Calculated properties

compound & system & functional & remark & result \\
\hline
reaction Rh(C2H4)2(acac)* → Rh(CH3C(O)CHC(CH2)O)(C2H4)2* + H* on Rh(211) precovered with 11.2 B per nm² & 1.78 nm² cell, acac: acetylacetonate & harmonic transition-state theory on optB88-vdW//rev-vdW-DF2 & the same calculation in rev-vdW-DF2 missed its lab check on clean surfaces' barriers; may be too fast, as any rise to the separated fragments isn't counted & lg(k_fwd/s⁻¹) at 200 °C 6.0; lg(k_fwd/s⁻¹) at 300 °C 7.2; lg(k_fwd/s⁻¹) at 400 °C 8.1; log10 of the reactive sticking coefficient at 300 °C 0.0 \\
gaseous GaF2(NH2) & name: amidodifluorogallium & binary-encounter-Bethe (BEB) theory on Hartree-Fock orbitals with an ωB97M-V threshold & this method missed its lab check & maximum total electron-impact ionization cross section 6.71 Å² \\
transition state of the gas-phase protolysis Ir(CH2CHCHCH2)Cp + CH3OH → Ir(CH2CHCHCH2)(CH3O) + CpH & singlet-state reaction & ωB97X-D3(BJ) & - & abs(ν_imag) 1290 cm⁻¹; Hirshfeld partial charge summed over the first reactant's atoms -0.02 e \\
Si impurity replacing Hf at the 180° DW on (010) in the polar o-phase (Pca2_1) of HfO₂ & with the tetragonal pattern reversed and the polar layers in register, which is locally Pbca, at -2% biaxial strain across the polar axis, charge 0, defect at (0, 0, 0) of the non-polar parent's cell, one defect per 52 Å² of wall, wall moving with oxygen crossing the cation plane & LDA on r2SCAN+rVV10 geometries & not checked against measurements & intrinsic domain-wall motion barrier (no defect) for the same wall area 0.775 eV \\
adsorbate-free Ru(0001) & reaction Ru(EtCp)2 → Ru(EtCp)* + EtCp* (dissociative adsorption), slab model with a 1.01 nm² lateral cell & r2SCAN+rVV10 & - & zero-point energy correction to the reaction energy from the separated reactants to the product -0.12 eV \\
SiO₂/Si(001) stack & regular Si-Si bond with added H (charge -1; 0.3 Å into the amorphous SiO2 from the interface; nearest its centre are Si at 1.4 Å, Si at 1.8 Å and O at 1.9 Å) in a stack & PBEsol on HSE06 geometries & atoms' shifts narrowly missed their lab check; one small model of the interface; the passivant doesn't stay bonded at the defect & change in initial-state Si 2p binding energy caused by the defect at one atom 2.9 Å from its centre -0.82 eV; change in initial-state O 1s binding energy caused by the defect at one atom 2.9 Å from its centre -0.35 eV; change in initial-state Si 2p binding energy caused by the defect at one atom 3.0 Å from its centre -0.26 eV; change in initial-state O 1s binding energy caused by the defect at one atom 3.4 Å from its centre -0.27 eV; change in initial-state Si 2p binding energy caused by the defect at one atom 3.6 Å from its centre -0.35 eV; change in initial-state O 1s binding energy caused by the defect at one atom 3.7 Å from its centre -0.90 eV \\
SiH₂OCH(CH₃)₂* dissociation into CH₃CH(CH₃)O* and SiH₂* on the Si/Ti-terminated Ti₅Si₃(0001) surface & - & optB88-vdW//rev-vdW-DF2 & not checked against measurements; the program warned about an electronic state & reaction energy E_rxn, non-interacting separate adsorbates -0.85 eV \\
chlorine substituting for oxygen in amorphous indium gallium zinc oxide (In:Ga:Zn = 2:3:1) & at an O site with original bond lengths of 1.85 and 2.02 Å (Ga–O) and 2.09 Å (In–O) & HISS & a learned potential made the glass; not checked against measurements; one site in one model & Fermi level, counted upwards from the conduction band minimum, at which the ion takes two electrons and parts into a neutral O vacancy and a distant ion (charge +1) 0.21 eV \\
SiO₂(101) (α-cristobalite, 4.9 single silanols/nm²) & band of the bend of OH bonded to Si (mixed with the Si-O stretch of OH bonded to Si; motion of the slab's own bonds; the lower in wavenumber of 2 such; one mode per cell) at the reacting site before the step O-SiMe3* + Al2Me6 → O-Al2Me5* + SiMe4 (earlier: SiMe3(NMe2) binds at O-H and loses NMe2 as HNMe2), computational cell 1.6 nm² in area & rev-vdW-DF2 & not checked against measurements & surface-normal component of the infrared intensity per cell 0.5 km/mol \\
O/W(110)-(2×1) at half-monolayer coverage, O in threefold hollows & removal of one surface atom as W(g), periodic surface cell, 1.13 nm² in area & RPBE//r2SCAN+rVV10 & not checked against measurements; an upper bound & minimum removal energy over the sites sampled, any ligands coming from the surface 8.73 eV \\
Ge_Hf defect near the interface between amorphous HfO₂ and the amorphous SiO₂ beneath it & d = 0.1 Å from interface 2 into a-HfO₂, local coordination 7 × O & HSE & one site in one model; a metastable level; the glass itself may hold the carrier; not converged with the cell's size; this method missed its lab check; includes rebonding & vertical transition level relative to the a-HfO₂ valence band maximum, q = +1 → 0 2.94 eV; energy gained by relaxing the defect in charge state 0 from the geometry of charge state +1 2.93 eV; configuration coordinate displacement ΔQ for the +1/0 transition 11.3 amu^½ Å \\
amorphous gallium zinc oxide with an atomic Ga:Zn ratio of 2:1 & O atom (bonded to 2 Ga and 1 Zn; 3.38 Å from the defect) at interstitial H (charge -1; as a hydroxyl; nearest metals Ga at 2.4 Å, Zn at 2.7 Å, Ga at 2.8 Å, Ga at 3.0 Å and Ga at 3.0 Å) & HSE06 on r2SCAN geometries & such values missed their lab check; a learned potential made the glass; metals trap two of the electrons & ¹⁷O NMR quadrupolar coupling parameter C_Q 6.22 MHz \\
gaseous Ir(EtCp)(C2H4)2 & name: (ethylcyclopentadienyl)bis(ethylene)iridium & binary-encounter-Bethe (BEB) theory on G0W0 levels//ωB97X-D3(BJ) & not checked against measurements & maximum total electron-impact ionization cross section 38.4 Å²; electron energy at the ionization cross section maximum 70 eV \\
regular silicon-silicon bond near the interface of SiO₂ on Si₀.₅Ge₀.₅(001) biaxially strained to match silicon & 1.6 Å into the Si0.5Ge0.5 from interface 1, total charge 0, reaction: Si-Si + NH3 → Si-NH2 + H-Si & HSE06 + transition-state theory with a kT/h prefactor & one path at one site in one model; the bonds that change differ from those named; an end point may not be fully relaxed; the start differs between HSE06 and r2SCAN; not checked against measurements & log10 of the zero-point-energy-corrected forward reaction frequency in Hz (s⁻¹) at 125 °C -18.7; log10 of the zero-point-energy-corrected forward reaction frequency in Hz (s⁻¹) at 400 °C -5.5 \\
the gas-phase oxidative addition Ir(EtCp)(CO) + NH3 → IrH(EtCp)(NH2)(CO) & - & PBE0-D3(BJ) on a saddle from the learned potential OrbMol-v2 & not checked against measurements; DFT didn't confirm this saddle; strong spin-orbit coupling is left out & relative electronic energy of the TS, triplet path, referenced to infinitely separated reactants 147.7 kJ mol⁻¹ \\
the reaction SiHCl3* → SiCl3* + H* on Si-terminated ZrSi2(021) (axes c < a < b) & - & r2SCAN+rVV10//rev-vdW-DF2 & the same calculation in rev-vdW-DF2 missed its lab check & activation energy from the adsorbed reactant 0.20 eV; ETS relative to the gas-phase reactant -0.19 eV \\